NbBS (No. 166), constrained to the NbBSe lattice | r2SCAN+D3(BJ) | mean NN distance 2.262 Å | ⟨dNN⟩ (S site, 3-fold coordination) 2.476 Å
V2TiSiC4 (No. 156), +2.25% [0001] uniaxial strain, lateral dimensions fixed | r²SCAN | mean NN distance 1.927 Å | shortest center-to-vertex distance in the V coordination polyhedron 1.870 Å | longest V bond length in the first coordination shell 2.069 Å
Cs2CaCl2I2 (No. 139), +3% [100] uniaxial strain, lateral dimensions fixed | r²SCAN | mean NN distance 3.144 Å | shortest center-to-vertex distance in the Cs coordination polyhedron 3.725 Å | longest Cs bond length in the first coordination shell 3.983 Å
HfZrTi2S8 (No. 156), -3% [11-20] uniaxial strain, lateral dimensions fixed | r2SCAN+D3(BJ) | mean NN distance 2.468 Å | shortest center-to-vertex distance in the S coordination polyhedron 2.424 Å | longest S bond length in the first coordination shell 2.536 Å
Sr2CaAu3Si6 (C2/m), on the lattice of Sr2CaPd3Si6 | GGA-PBEsol | mean NN distance 2.627 Å | ⟨dNN⟩ (Au site, 6-fold coordination) 2.511 Å
ordered Si1.5Ge0.5C3 (No. 8), (100)-plane biaxial strain: +1.5%, cell clamped out of plane | HSE | mean NN distance 1.746 Å | shortest center-to-vertex distance in the C coordination polyhedron 1.618 Å | longest C bond length in the first coordination shell 1.944 Å
TaTiC (No. 8), constrained to the TaVC lattice | r²SCAN | mean NN distance 2.077 Å | ⟨dNN⟩ (Ti site, 3-fold coordination) 2.086 Å
Zr2RuVN4 (No. 156), constrained to the Zr2NbVN4 lattice | r²SCAN | mean NN distance 2.132 Å | ⟨dNN⟩ (Ru site, 6-fold coordination) 2.240 Å
Zr2CN (No. 156), constrained to the Ti2CN lattice | r²SCAN | mean NN distance 2.131 Å | ⟨dNN⟩ (Zr site, 6-fold coordination) 2.140 Å
SrSe (strontium monoselenide) (No. 225), constrained to the BaSe lattice | GGA-PBEsol | mean NN distance 3.284 Å | ⟨dNN⟩ (Sr site, 6-fold coordination) 3.284 Å
YbCo2 (No. 227), (001)-plane biaxial strain: +3%, cell clamped out of plane | GGA-PBEsol | mean NN distance 2.649 Å | shortest center-to-vertex distance in the Yb coordination polyhedron 2.920 Å | longest Yb bond length in the first coordination shell 3.094 Å
SnSe2 (stannic selenide) (No. 122), -4.5% [110] uniaxial strain, lateral dimensions fixed | HSE | mean NN distance 2.535 Å | shortest center-to-vertex distance in the Se coordination polyhedron 2.535 Å | longest Se bond length in the first coordination shell 2.537 Å
Zn5NiO6 (C2/m), +4.5% shear strain between [100] and [010] | HSE | mean NN distance 2.097 Å | shortest center-to-vertex distance in the O coordination polyhedron 2.093 Å | longest O bond length in the first coordination shell 2.192 Å
Al6P2AsSb3 (No. 156), constrained to the Ga6P2AsSb3 lattice | r²SCAN | mean NN distance 2.480 Å | ⟨dNN⟩ (Al site, 4-fold coordination) 2.531 Å
Ga3AlNAs3 (No. 6), (001)-plane biaxial strain: +1%, cell clamped out of plane | r²SCAN | mean NN distance 2.218 Å | shortest center-to-vertex distance in the As coordination polyhedron 2.371 Å | longest As bond length in the first coordination shell 2.569 Å
InAl4N2As3 (No. 119), constrained to the GaAl4N2As3 lattice | r²SCAN | mean NN distance 2.156 Å | ⟨dNN⟩ (In site, 4-fold coordination) 2.509 Å